Calculated properties

Zr$_4$GaN$_2$S in #187; DFT (r2SCAN); DOS near E$_F$ (about ±0.4 eV): 0.389 states/eV per atom
Hf$_3$TaS$_2$Se$_6$ in #10; vdW-DF-C09; DOS near E$_F$ (about ±0.4 eV): 0.314 states/eV per atom
Ba$_3$FeTa$_2$O$_9$ in #164, neutral antisite Fe on the Ta sublattice, 30 atoms per supercell; r²SCAN+rVV10; DOS near E$_F$ (about ±0.4 eV): 0.032 states/eV per atom; spin polarization P close to the Fermi level: -0.27 %; net μ$_{spin}$ per cell: 15 Bohr magnetons; largest local spin magnetic moment μ$_{spin}$: 4.059 Bohr magnetons
Y$_8$ZnAs$_3$Te$_4$ in #166; DFT (PBEsol); DOS near E$_F$ (about ±0.4 eV): 0.432 states/eV per atom
Hf3FeRh2 in P4/mmm, Ag substituting for Rh, 1 in 8; DFT (r2SCAN); DOS near E$_F$ (about ±0.4 eV): 0.665 states/eV per atom; spin polarization P close to the Fermi level: 10.37 %; largest local spin magnetic moment μ$_{spin}$: 1.714 Bohr magnetons
Sr2Au4AgSn3 in P-4m2, neutral Au vacancy (site 1 of 3), 30-atom cell; DFT-LDA; DOS near E$_F$ (about ±0.4 eV): 0.421 states/eV per atom
antiperovskite La$_3$InN, C-for-N substitution, 12.5% C-doped; DFT (r2SCAN); DOS near E$_F$ (about ±0.4 eV): 0.493 states/eV per atom
4Hb-tantalum diselenide in #194, Re-for-Ta substitution (site 2 of 2), 1/12 substitution; rVV10; DOS near E$_F$ (about ±0.4 eV): 0.501 states/eV per atom
GeSiC$_3$ in #44, Ga-for-C substitution (next to 3 C), 1/30 substitution; DFT (PBEsol) (remark: doubtful: it relaxed to a cell whose proportions differ from the given one's by over 8%); DOS near E$_F$ (about ±0.4 eV): 0.107 states/eV per atom
Nb$_3$B$_2$ in #127, Lu-for-Nb substitution (6-fold site), 16.7% Lu-doped; rSCAN; DOS near E$_F$ (about ±0.4 eV): 0.467 states/eV per atom
HgCr2Se4 in Fd-3m, neutral Cr vacancy, 28-atom cell; DFT (PBEsol); DOS near E$_F$ (about ±0.4 eV): 0.379 states/eV per atom; spin polarization P close to the Fermi level: 62.32 %; net μ$_{spin}$ per cell: 18.14 Bohr magnetons; largest local spin magnetic moment μ$_{spin}$: 2.891 Bohr magnetons
Sc$_5$Cu$_2$ in #15, neutral Cu monovacancy, 28 atoms per supercell; HISS; DOS near E$_F$ (about ±0.4 eV): 0.601 states/eV per atom
Li$_2$ScMnS$_4$ in #10, neutral antisite Li on the Mn sublattice, 32 atoms per supercell; DFT (r2SCAN); DOS near E$_F$ (about ±0.4 eV): 0.080 states/eV per atom; spin polarization P close to the Fermi level: 73.43 %; net μ$_{spin}$ per cell: 10 Bohr magnetons; largest local spin magnetic moment μ$_{spin}$: 3.825 Bohr magnetons
K2PtCl6-type K$_2$RuBr$_6$, Se-for-Br substitution, 1/24 substitution; TM; DOS near E$_F$ (about ±0.4 eV): 0.387 states/eV per atom; spin polarization P close to the Fermi level: -64.37 %; net μ$_{spin}$ per cell: 5 Bohr magnetons; largest local spin magnetic moment μ$_{spin}$: 1.408 Bohr magnetons
IrWO$_5$ in #6; DFT (PBEsol) (remark: doubtful: it relaxed to a cell whose proportions differ from the given one's by over 8%); DOS near E$_F$ (about ±0.4 eV): 0.272 states/eV per atom
SrGa$_2$Al in #62, Sn-for-Al substitution, 1/8 substitution; rev-vdW-DF2; DOS near E$_F$ (about ±0.4 eV): 0.297 states/eV per atom